Calculated properties

SnCl3 (P-31m) | PBE+D3(BJ) | mass per unit volume 3.371 g/cm^3 | mean distance to the closest neighbouring atom 2.648 Å | lattice parameter a 6.587 Å | unit-cell parameter c 5.901 Å | average of the 6 shortest interatomic distances from the Sn site 2.648 Å
Bi2CuMg4Sb3 (Pm, no. 6) | DFT-PBE | mass per unit volume 5.230 g/cm^3 | mean distance to the closest neighbouring atom 2.793 Å | lattice parameter a 7.453 Å | b lattice parameter 4.676 Å | unit-cell parameter c 8.632 Å | lattice parameter β (conventional cell) 94.89 deg
GaSeTeTl (P-6m2, no. 187) | PBE+D3(BJ) | mass per unit volume 6.694 g/cm^3 | mean distance to the closest neighbouring atom 2.689 Å | lattice parameter a 4.089 Å | unit-cell parameter c 16.47 Å | average of the 4 shortest interatomic distances from the Tl site 2.864 Å
C4Si4SnV (Imm2, no. 44) | DFT-PBE | mass per unit volume 4.128 g/cm^3 | mean distance to the closest neighbouring atom 2.007 Å | lattice parameter a 3.090 Å | b lattice parameter 18.35 Å | unit-cell parameter c 4.683 Å | average of the 2 shortest interatomic distances from the V site 2.585 Å
Sn2Si (Imm2) | DFT-r2SCAN | mass per unit volume 4.958 g/cm^3 | mean distance to the closest neighbouring atom 2.638 Å | lattice parameter a 4.371 Å | b lattice parameter 13.12 Å | unit-cell parameter c 6.201 Å | average of the 4 shortest interatomic distances from the Sn site 2.715 Å
4H-CSi | DFT-PBEsol | mass per unit volume 3.221 g/cm^3 | mean distance to the closest neighbouring atom 1.885 Å | lattice parameter a 3.078 Å | unit-cell parameter c 10.08 Å | min. NN distance for Si 1.883 Å; vs experiment: density 3.21 g/cm³ (mixed 4H and 6H, ceramic, sintered with 1.5 wt% C added, about 0.6 wt% O in powder), a = 3.081, c = 10.085 Å (4H)
HfTa3Si4 (Pmma) | DFT (LDA) | mass per unit volume 11.08 g/cm^3 | mean distance to the closest neighbouring atom 2.583 Å | lattice parameter a 3.549 Å | b lattice parameter 7.530 Å | unit-cell parameter c 9.346 Å | average of the 12 shortest interatomic distances from the Ta site 2.841 Å
HfO6Pb2Sn (P4/mmm, no. 123) | DFT-PBEsol | mass per unit volume 9.757 g/cm^3 | mean distance to the closest neighbouring atom 2.207 Å | lattice parameter a 4.109 Å | unit-cell parameter c 8.141 Å | average of the 6 shortest interatomic distances from the Sn site 2.042 Å
AgCu2La2 (P4/mbm, no. 127) | DFT-PBE | mass per unit volume 7.171 g/cm^3 | mean distance to the closest neighbouring atom 2.835 Å | lattice parameter a 7.738 Å | unit-cell parameter c 3.966 Å | average of the 12 shortest interatomic distances from the Ag site 3.346 Å
Ca2FN (R-3m, no. 166) | DFT-PBE | mass per unit volume 2.980 g/cm^3 | mean distance to the closest neighbouring atom 2.455 Å | lattice parameter a 3.540 Å | unit-cell parameter c 17.43 Å | average of the 6 shortest interatomic distances from the N site 2.398 Å
NbTaC2 (R-3m) | DFT-PBEsol | mass per unit volume 11.26 g/cm^3 | mean distance to the closest neighbouring atom 2.217 Å | lattice parameter a 3.142 Å | unit-cell parameter c 15.41 Å | average of the 6 shortest interatomic distances from the Nb site 2.233 Å
HfN2Ti (P-6m2, no. 187) | DFT-PBE | mass per unit volume 9.878 g/cm^3 | mean distance to the closest neighbouring atom 2.191 Å | lattice parameter a 3.059 Å | unit-cell parameter c 5.278 Å | average of the 6 shortest interatomic distances from the Ti site 2.177 Å
STeZn2 (P3m1, no. 156) | DFT (LDA) | mass per unit volume 5.298 g/cm^3 | mean distance to the closest neighbouring atom 2.378 Å | lattice parameter a 3.996 Å | unit-cell parameter c 6.583 Å | average of the 4 shortest interatomic distances from the Zn site 2.460 Å
B2 AgCd | DFT-r2SCAN | mass per unit volume 9.782 g/cm^3 | mean distance to the closest neighbouring atom 2.896 Å | lattice parameter a 3.344 Å | average of the 8 shortest interatomic distances from the Cd site 2.896 Å; vs experiment: a = 3.332 Å (β, CsCl type)
C2HfNb (P-6m2, no. 187) | DFT-PBE | mass per unit volume 9.907 g/cm^3 | mean distance to the closest neighbouring atom 2.305 Å | lattice parameter a 3.144 Å | unit-cell parameter c 5.784 Å | average of the 6 shortest interatomic distances from the Hf site 2.354 Å
CoMnNiPt (Pmm2, no. 25) | DFT-PBEsol | mass per unit volume 12.61 g/cm^3 | mean distance to the closest neighbouring atom 2.528 Å | lattice parameter a 2.643 Å | b lattice parameter 3.534 Å | unit-cell parameter c 5.183 Å | average of the 12 shortest interatomic distances from the Mn site 2.566 Å